First-principles data

Compound	Symmetry	Method	Hole mass (harmonic mean over directions) [m_e]
Cs<sub>2</sub>Sn<sub>2</sub>Br<sub>2</sub>Cl<sub>3</sub>I	Amm2	r2SCAN meta-GGA	0.168